Calculated properties

An O atom (neighbours Zn at 1.95 Å (which has 4 O), Zn at 1.98 Å (4 O), Zn at 2.01 Å (4 O), Zn at 2.02 Å (3 O); 3.26 Å from the defect) at an O vacancy (charge 0; the missing O was bonded to 4 Zn; nearest metals Zn at 1.5 Å, Zn at 1.6 Å, Zn at 1.9 Å, Zn at 2.2 Å and Zn at 3.1 Å) in amorphous ternary oxide containing gallium and zinc in a mole ratio of 1 to 2 (broadened by 1 eV, energy scale aligned to the experimental peak of ZnO) was studied in LAK with a full core hole on r2SCAN geometries (remark: not checked against measurements; a learned potential made the glass), where its X-ray absorption cross-section σ at O K-edge peak 1 of 2 equals 0.99 Mb and its O K-edge XAS intensity at the top of peak 2 of 2 (as a cross section) equals 0.49 Mb. Within LAK with a full core hole on r2SCAN geometries, an O atom (neighbours Ga at 1.87 Å (which has 4 O), Zn at 1.89 Å (4 O), Ga at 1.90 Å (5 O)) in a-In–Ga–Zn–O with cation ratio In:Ga:Zn = 1:4:1 (quenched sample no. 5, free of defects, convolved with a 1 eV broadening function, energies calibrated on the observed peak of ZnO) (remark: such values missed their lab check; a learned potential made the glass) is found to have a photon energy at which the O K-edge absorption cross section first reaches 0.25 Mb of 532.60 eV, an absorption-weighted mean photon energy ⟨E⟩ at the O K edge from 528 to 548 eV of 538.80 eV and an energy of the sole O K-edge XANES peak of 534.3 eV. Within RPBE on rescaled r2SCAN geometries, a freestanding NW (wire axis ∥ [110], D = 0.8 nm) of OsAl [No. 221] (Al8Os8 per period, 16 atoms in total) (remark: partly reconstructed from the ideal cut; functionals differ widely on its moments; its moments gain little, and may vanish with more k-points) is found to have a largest local magnetic moment on any atom of 0.13 μ_B, a minimum local magnetic moment (negative if antiparallel to the largest) of -0.02 μ_B and a net magnetic moment per 16-atom cell (sum of atomic moments) of 0.44 μ_B. Germanium replacing carbon at the Shockley partial of 30° character in carbon [No. 227] (Burgers vector 1/6⟨112⟩, line along ⟨110⟩, glide plane (111), core structure: glide set, with its core atoms paired along the line, one defect per 10.1 Å of line) was studied in dielectric-dependent r2SCAN hybrid on r2SCAN geometries (remark: the same calculation in r2SCAN missed its lab check in Si), where its defect–dislocation binding energy for q = 0, positive for attraction equals 2.14 eV.